DFT results

r2SCAN predicts that LaNb3O9 (space group Pnma) has a bulk modulus of 179 GPa.
r2SCAN gives AuHfInPd (space group F4̄3m, No. 216) a bulk modulus of 153 GPa.